Relaxed structures from a DFT study of interstitial Ge near the interface of HfO2/SiO2 on Si0.75Ge0.25(001) strained to Si

They can include metastable forms and reference structures, such as a clean host or a free molecule. Learned potentials proposed many of the starting structures, and made any amorphous part.

A periodic cell (Ge45H8Hf66O260Si200, charge +2), relaxed in HSE06:
579
Lattice="10.8885 10.8885 0 -10.8885 10.8885 0 1.0626 -0.3853 38.1647" pbc="T T T"
O -2.58 8.121 0.137
O 2.847 13.635 0.095
O -8.058 13.652 0.088
O -2.577 19.036 0.134
Si -1.467 9.297 0.215
Si -6.853 14.734 0.238
Si 4.042 14.744 0.234
Si -1.4 20.161 0.207
Si 1.595 1.728 0.343
Si -6.821 9.386 0.284
Si 1.577 12.656 0.336
Si 2 17.946 0.294
Si -3.697 6.975 0.417
Si 1.916 7.052 0.442
Si 4.098 9.447 0.433
Si -3.656 17.866 0.404
Si -1.761 3.557 0.504
Si -3.402 12.696 0.505
Si 7.487 12.677 0.504
Si -1.755 14.455 0.501
Si 0.251 19.025 1.508
Ge -5.311 8.179 1.643
Si 0.175 8.181 1.555
Ge -8.06 10.935 1.556
Si 8.514 10.933 1.643
Ge 2.775 10.983 1.604
Si -5.223 13.664 1.631
Si 5.671 13.661 1.623
Si 3.06 16.389 1.643
Ge -2.598 5.376 1.744
Si 3.055 5.476 1.69
Ge 5.619 8.156 1.683
Si -2.412 10.945 1.666
Ge 0.056 2.741 1.769
Ge 0.056 13.655 1.783
Ge -2.575 16.275 1.751
Si -6.6 12.254 2.947
Ge 1.527 4.183 3.033
Si -1.104 6.765 2.987
Si -9.374 9.52 2.98
Si 1.512 9.515 3.016
Ge -3.893 9.605 2.993
Ge 7.036 9.62 3.004
Si 4.303 12.269 2.965
Ge 1.553 15.105 3.01
Si -1.068 17.677 2.966
Si -6.563 6.797 3.116
Si 4.325 6.798 3.142
Si -3.98 14.986 3.142
Si -1.129 1.285 3.186
Si -3.985 4.087 3.151
Si -1.128 12.179 3.181
Si -2.549 2.71 4.433
Si -7.983 8.197 4.375
Ge -2.499 8.155 4.365
Si 2.907 8.194 4.403
Si -5.288 10.931 4.392
Si 5.608 10.926 4.395
Ge -7.956 13.608 4.375
Si -2.55 13.603 4.432
Ge 2.925 13.625 4.371
Si 0.194 16.394 4.45
Ge -2.474 19.034 4.363
Si -5.249 5.471 4.524
Si 0.188 5.503 4.461
Si -10.634 10.838 4.479
Si 0.239 10.848 4.496
Si -5.241 16.351 4.536
Si 1.579 1.359 5.816
Si -1.17 4.089 5.793
Si 4.251 4.098 5.797
Si -3.859 6.823 5.836
Si 1.555 6.847 5.773
Si 7.038 6.829 5.834
Si -6.616 9.545 5.776
Si -1.158 9.511 5.788
Si 4.282 9.55 5.787
Si -3.92 12.257 5.757
Si 1.584 12.255 5.816
Si 6.973 12.256 5.763
Si -1.164 14.983 5.785
Si 4.253 14.993 5.795
Si 1.562 17.743 5.759
Si -1.145 20.404 5.784
Ge -2.542 10.892 7.142
Ge 8.352 10.887 7.141
Si 0.203 2.73 7.167
Si -2.491 5.469 7.184
Ge 2.9 5.475 7.172
Ge 0.174 8.148 7.187
Si -5.24 8.195 7.172
Si 5.654 8.192 7.176
Si -7.931 10.925 7.178
Si 2.957 10.93 7.181
Ge -5.279 13.604 7.156
Si 0.2 13.621 7.166
Ge 5.607 13.606 7.154
Si -2.487 16.356 7.182
Ge 2.897 16.368 7.166
Ge 0.18 19.034 7.182
Si -1.157 1.366 8.527
Si -6.577 6.816 8.544
Si 4.313 6.815 8.546
Si -1.158 12.256 8.526
Ge -3.899 4.118 8.553
Si 1.533 4.101 8.555
Si -1.174 6.794 8.606
Si -3.889 9.535 8.564
Si 7.004 9.536 8.566
Ge -9.326 9.566 8.555
Ge 1.562 9.568 8.556
Si -6.603 12.255 8.591
Si 4.287 12.259 8.593
Ge -3.897 15.007 8.552
Si 1.534 14.993 8.551
Si -1.17 17.685 8.603
Si 2.941 2.791 9.903
Si -5.268 5.471 9.95
Si -2.536 8.184 9.945
Si 8.355 8.182 9.945
Si -5.204 10.914 9.939
Si 0.137 10.893 9.916
Si 5.685 10.914 9.938
Si 11.026 10.891 9.916
Si 2.939 13.682 9.903
Si 0.201 5.445 9.955
Si 5.622 5.469 9.951
Ge -7.928 8.17 9.96
Ge 2.961 8.171 9.96
Ge -2.534 13.583 9.955
Ge 8.354 13.583 9.955
Si 0.201 16.333 9.954
Si 1.546 1.394 11.129
Si 1.546 12.284 11.129
Si -1.191 4.111 11.285
Si -3.913 6.832 11.281
Si 1.556 6.804 11.329
Si 6.977 6.832 11.282
Si -6.518 9.555 11.289
Si 4.371 9.556 11.288
Si -1.191 15 11.285
Si 1.556 17.692 11.329
Si 4.3 4.112 11.357
Si -1.202 9.544 11.351
Si 9.687 9.544 11.352
Si -3.894 12.228 11.4
Si 6.995 12.228 11.4
Si 4.299 15.001 11.357
Ge 0.165 2.655 12.543
Ge -7.937 10.991 12.502
Ge 2.951 10.992 12.502
Ge 0.165 13.544 12.544
Ge -2.565 5.478 12.684
Si 2.972 5.535 12.705
Si 0.199 8.18 12.678
Ge -2.565 16.365 12.686
Si 2.971 16.423 12.706
Si 0.199 19.067 12.679
Ge -5.207 8.189 12.752
Ge 5.683 8.189 12.751
Si -2.558 10.861 12.802
Si 8.33 10.861 12.802
Si -5.236 13.619 12.761
Si 5.652 13.62 12.76
Ge 1.558 4.074 13.879
Si -9.251 9.591 13.867
Si 1.638 9.591 13.867
Ge 1.558 14.962 13.881
Si -1.157 6.849 14.067
Si -6.609 12.218 14.067
Si -1.124 12.202 14.061
Si 4.279 12.219 14.067
Si 9.765 12.202 14.06
Si -3.913 14.993 14.149
Si 6.976 14.994 14.147
Si -1.157 17.737 14.069
Si -6.658 6.913 14.185
Si 4.231 6.914 14.184
Ge -3.859 9.52 14.35
Ge 7.03 9.52 14.35
Si 2.631 2.498 15.225
Si 0.014 5.21 15.218
Si 2.631 13.386 15.226
Si 0.014 16.097 15.22
Si 0.544 0.174 15.292
Si -2.188 2.969 15.304
Si -7.637 8.77 15.342
Si 3.251 8.77 15.341
Si 0.543 11.062 15.292
Si -2.189 13.856 15.307
Si -5.049 5.756 15.445
Si 5.839 5.757 15.445
Si -5.841 10.42 15.387
Si 5.048 10.42 15.387
Si -2.641 7.826 15.628
Si 8.248 7.826 15.629
O 1.557 1.377 15.727
O 1.557 12.265 15.728
O -1.087 4.102 15.775
O -1.088 14.989 15.777
O -3.827 6.744 15.884
O 7.061 6.744 15.884
H 0.775 5.817 16.328
H 0.774 16.705 16.33
O 3.058 3.297 16.569
O -2.732 13.09 16.644
O 8.156 13.092 16.64
O 3.059 14.183 16.572
O 0.302 10.241 16.694
O 0.302 21.13 16.694
O 2.473 8.646 16.811
H -5.601 10.849 16.795
H 5.287 10.849 16.794
O 2.473 19.535 16.812
O 5.125 5.391 16.862
O 5.127 16.277 16.863
O -1.991 8.067 17.12
O -1.992 18.955 17.122
Si 1.276 9.36 17.665
Si 1.276 20.248 17.666
Si 2.586 3.38 18.11
Si -3.031 13.6 18.147
Si 7.859 13.6 18.144
Si 2.587 14.268 18.113
O -4.423 14.421 18.065
O 6.466 14.418 18.067
O 1.066 3.979 18.224
O -0.848 5.911 18.161
O 1.066 14.867 18.226
O -0.848 16.8 18.162
Si 5.31 4.64 18.269
Si 5.312 15.528 18.271
Si -1.097 7.498 18.356
O 0.332 8.251 18.368
Si -1.096 18.386 18.356
O 0.332 19.14 18.368
O -1.667 3.472 18.628
O -1.668 14.36 18.63
O -8.22 12.792 18.733
O 2.667 12.793 18.739
O 3.82 4.215 18.779
Si -0.388 4.485 18.794
O -8.926 10.262 18.82
O 1.963 10.262 18.82
O 3.822 15.103 18.78
Si -0.389 15.374 18.795
O -3.413 12.377 19.106
O 7.481 12.37 19.097
O -4.947 5.565 19.444
O 5.937 5.565 19.444
Si -8.833 11.641 19.661
Si 2.055 11.64 19.664
O -1.868 7.74 19.791
O -1.866 18.63 19.792
O 0.552 1.257 20.032
O 0.551 12.141 20.037
O -4.228 10.071 20.125
O 6.666 10.068 20.121
O -0.176 4.711 20.369
Si -3.361 11.43 20.396
Si 7.531 11.429 20.391
O -0.177 15.599 20.37
O -1.772 11.13 20.612
O 9.119 11.133 20.615
Si -4.515 5.181 20.956
O -7.972 11.466 21.012
O 2.915 11.461 21.015
Si -4.521 16.067 20.956
Si -0.501 1.022 21.205
O -3.074 4.532 21.249
Si -0.505 11.906 21.207
O -3.079 15.421 21.25
Si -1.694 7.979 21.384
Hf -4.895 8.787 21.44
Hf 5.992 8.786 21.435
Si -1.697 18.866 21.386
O -5.622 15.04 21.593
O 5.269 15.045 21.59
O 6.355 6.648 21.664
O -4.526 6.65 21.663
O 3.243 5.758 21.835
O -0.539 8.939 21.782
O -3.829 12.098 21.783
O 7.055 12.101 21.773
O 3.24 16.649 21.829
O -0.548 19.832 21.791
Hf -1.182 4.457 21.975
Hf -1.186 15.341 21.973
O -0.859 2.404 22.053
O -6.736 8.228 22.054
O 4.154 8.226 22.073
O -0.864 13.289 22.052
O -1.573 6.566 22.233
O -3.046 8.545 22.194
O 7.836 8.541 22.192
O -1.575 17.453 22.232
O 2.836 3.15 22.328
O 1.555 7.704 22.314
O 2.84 14.038 22.325
Si 3.878 15.257 22.346
O 1.554 18.598 22.308
Si 3.878 4.364 22.353
O 0.169 0.28 22.484
Si 3.011 7.183 22.54
O 0.157 11.162 22.489
Si 3.011 18.077 22.53
O -5.468 10.246 22.729
O 5.416 10.249 22.718
Hf -7.768 11.925 22.916
Hf 3.123 11.923 22.917
O 0.38 4.803 23.308
Hf 0.697 9.235 23.287
O 0.378 15.687 23.302
Hf 0.698 20.126 23.286
O -8.292 9.962 23.442
O 2.594 9.961 23.443
Hf -3.321 6.624 23.476
Hf -3.326 17.505 23.473
Hf -4.318 11.732 23.667
Hf 6.57 11.736 23.656
O -6.012 12.813 23.721
O 4.88 12.818 23.723
O 1.582 1.821 23.887
O 1.579 12.708 23.877
O 3.836 4.588 24.012
O -4.427 4.999 23.988
O 3.835 15.482 24.004
O -4.431 15.882 23.995
Hf -0.456 1.545 24.093
O -2.042 4.859 24.108
Hf -0.458 12.43 24.095
O -2.045 15.744 24.104
O 3.338 7.197 24.214
O -5.015 7.596 24.211
O 5.873 7.59 24.217
O -2.489 12.866 24.161
O 8.398 12.868 24.154
O 3.339 18.093 24.205
Hf 1.835 3.83 24.331
Hf -6.445 9.186 24.275
Hf 4.446 9.181 24.268
Hf 1.837 14.718 24.322
O 0.568 7.829 24.822
O 0.565 18.717 24.817
Hf -0.471 6.032 24.879
O -2.171 7.434 24.938
O -0.25 10.614 24.894
O 10.638 10.617 24.887
Hf -0.47 16.918 24.869
O -2.171 18.319 24.928
O -4.673 10.15 25.048
O 6.217 10.151 25.03
Hf 5.032 16.8 25.145
Hf 5.032 5.908 25.155
O -7.182 11.217 25.238
O 3.707 11.22 25.23
Hf -3.394 14.487 25.174
Hf 7.498 14.492 25.168
O 0.106 3.062 25.416
O 0.107 13.949 25.412
O 1.365 5.482 25.617
O 1.365 16.37 25.606
O -4.327 12.563 25.677
O 6.568 12.557 25.678
Hf -6.364 13.073 25.85
Hf 4.528 13.077 25.851
O 2.705 13.893 26.046
O 2.702 3.012 26.06
O -5.31 14.891 26.112
O 5.581 14.89 26.098
Hf 2.147 7.314 26.165
O -7.186 8.77 26.18
O 3.701 8.769 26.177
Hf 2.148 18.203 26.158
O -4.199 6.267 26.491
O 6.689 6.267 26.497
O 3.745 6.019 26.681
O -2.278 9.76 26.678
O 8.614 9.761 26.664
O 3.745 16.908 26.666
O -1.11 5.994 26.762
O -1.111 16.878 26.752
Hf -2.594 7.573 26.93
Hf 8.305 7.569 26.918
Hf -0.36 10.425 26.939
Hf 10.531 10.428 26.936
Hf -4.06 10.639 26.9
Hf 6.844 10.659 26.872
O 1.454 0.773 27.025
O 1.276 9.116 27.035
Hf 3.022 10.472 27.049
O 1.453 11.659 27.026
O 1.277 20.009 27.028
O -2.91 3.745 27.07
Hf -7.869 10.468 27.064
O -2.909 14.634 27.075
O -0.963 1.453 27.202
O -0.959 12.338 27.206
Hf 0.93 2.711 27.304
Hf 0.93 13.599 27.297
O -6.208 11.804 27.512
O 4.684 11.794 27.508
O -4.384 8.822 27.72
O 6.499 8.835 27.689
Hf -4.388 4.914 28.047
Hf -4.383 15.8 28.053
O 1.928 6.891 28.233
O -0.917 7.922 28.186
O 1.927 17.782 28.219
O -0.917 18.812 28.17
O -3.635 12.022 28.335
O 7.25 12.018 28.339
O -0.509 3.906 28.362
O -0.506 14.791 28.358
O 2.226 3.788 28.498
Hf -2.021 13.379 28.531
Hf 8.865 13.38 28.532
O 2.229 14.671 28.473
Hf 3.375 5.466 28.65
O 4.894 14.568 28.634
Hf 3.366 16.359 28.643
O -2.869 6.16 28.704
O -5.996 14.586 28.66
O -2.867 17.052 28.705
Hf -0.94 5.851 28.892
Hf -0.934 16.741 28.889
O -5.681 6.395 29.002
O 5.208 6.411 29.008
O -8.122 9.704 29.031
O 2.769 9.706 29.026
O -0.268 10.316 29.037
O 10.612 10.319 29.024
Hf 0.825 8.499 29.128
Hf 0.825 19.392 29.125
Hf -5.302 12.763 29.349
Hf 5.587 12.775 29.339
O 0.914 1.857 29.53
Hf -5.12 8.326 29.543
Hf 5.78 8.347 29.489
O 0.921 12.743 29.548
O -3.6 14.334 29.569
O 7.282 14.339 29.562
O -5.491 10.476 29.805
O 5.379 10.455 29.82
O -7.162 12.387 30.066
O 3.719 12.385 30.053
O 0.161 6.931 30.288
O 0.166 17.818 30.267
Hf 2.349 2.945 30.352
O -1.631 12.738 30.429
O 9.255 12.749 30.426
Hf 2.355 13.867 30.35
O -3.513 8.202 30.543
O 7.379 8.243 30.499
O 2.882 15.99 30.533
O 2.883 5.135 30.563
Hf -7.284 10.35 30.675
Hf 3.576 10.387 30.657
Hf -0.006 11.362 30.739
Hf 10.88 11.357 30.737
O -1.36 4.63 30.921
O -1.35 15.511 30.915
O 4.386 8.435 31.026
O 0.898 20.236 31.039
O -6.473 8.471 31.054
O 0.921 9.331 31.052
O -5.04 13.371 31.41
O 5.847 13.363 31.397
Hf -2.957 14.1 31.544
Hf 7.912 14.108 31.545
O 1.939 0.836 31.763
O 1.058 3.674 31.824
O 1.969 11.668 31.778
O 1.066 14.554 31.826
Si -0.321 4.471 32.129
Si -3.197 8.4 32.108
Si 7.726 8.416 32.061
Si -0.304 15.363 32.123
O 3.507 3.388 32.232
O -3.821 4.905 32.242
O 3.509 14.258 32.214
O -3.817 15.795 32.232
Hf 0.238 7.848 32.282
O -1.722 18.724 32.345
Hf 0.278 18.736 32.288
O -1.731 7.854 32.385
O -1.018 10.948 32.441
O 9.867 10.969 32.434
O 2.395 18.091 32.419
O 2.409 7.196 32.505
O -3.445 9.941 32.496
O 7.453 9.944 32.481
Hf 2.481 5.154 32.586
Hf 2.519 16.063 32.613
Si -6.062 13.475 32.674
Si 4.829 13.473 32.668
O 0.351 5.793 32.767
O -3.072 12.581 32.796
O 7.808 12.587 32.8
O 0.35 16.683 32.767
O -4.392 7.571 32.924
O 6.5 7.58 32.857
Hf 4.125 7.945 32.934
O -7.671 9.829 32.856
O 3.269 9.8 32.916
O 4.262 11.992 33.05
Hf -6.831 7.941 33.115
Si -2.485 11.119 33.089
Si 8.403 11.128 33.086
Si -8.151 11.346 33.148
O -6.649 12.007 33.057
O 4.723 16.821 33.093
O -1.11 3.564 33.248
Si -4.521 5.918 33.247
Si 6.412 5.933 33.234
O 4.755 5.957 33.19
Si 2.769 11.329 33.167
O -1.112 14.453 33.235
O -5.468 14.189 34.018
O 5.423 14.187 34.009
O 0.339 8.625 34.128
O 0.307 19.598 34.081
O 1.913 0.76 34.466
O 1.933 11.631 34.477
O 2.382 5.187 34.599
O 2.439 16.074 34.575
O -3.713 5.815 34.663
O -2.634 10.946 34.714
O 8.251 10.937 34.709
O -3.67 16.758 34.651
Si -0.911 3.407 34.903
Si -0.9 14.296 34.888
O 3.433 18.479 34.974
O 3.528 7.52 35.169
O 0.62 13.737 35.231
O 0.617 2.862 35.25
O -1.262 4.887 35.442
O -1.645 7.432 35.419
O -2.098 13.381 35.43
O 8.79 13.366 35.438
O -1.239 15.777 35.431
O -1.601 18.347 35.406
O 3.469 2.524 35.497
O 3.481 13.399 35.493
Si -5.795 13.66 35.538
Si 5.105 13.663 35.534
Si -0.105 19.026 35.52
Si 1.944 1.92 35.6
Si -2.424 6.023 35.631
Si 2.329 6.399 35.605
Si -0.175 8.123 35.554
Si 1.955 12.818 35.592
Si -2.358 16.941 35.615
Si 2.454 17.322 35.595
Si -3.084 12.118 35.725
Si 7.795 12.107 35.721
O 6.185 12.432 35.662
O -4.696 12.459 35.697
O 0.954 17.867 35.88
O 0.909 6.974 36.012
Ge 4.869 6.953 36.424
O -0.111 9.21 36.783
O 5.437 14.647 36.792
O -5.493 14.691 36.785
O -0.062 20.089 36.778
O 1.866 1.224 37.056
O 3.018 5.947 37.055
O -3.035 5.963 37.129
O 1.861 12.122 37.052
O 2.848 16.746 37.066
O -3.01 16.877 37.105
H -5.107 9.576 37.244
O 8.093 11.642 37.229
O -2.77 11.653 37.228
H 5.733 9.497 37.28
H -0.199 14.501 37.346
H -0.205 3.616 37.352
O -6.873 7.907 37.978
O 4.043 7.886 37.995
